Mg4CdZnO6 in P-3m1, -2.4% uniaxial strain along [0001]; DFT (r2SCAN); average volume per atom 9.8 Å3/atom